At the HSE06 level, intermetallic WGaAl2 (I4/mmm) shows a D(E) averaged from about 0.2 eV below to about 0.2 eV above EF of 0.506 states/eV per atom and an avg. Fermi velocity vF of 4.700 10⁵ m/s.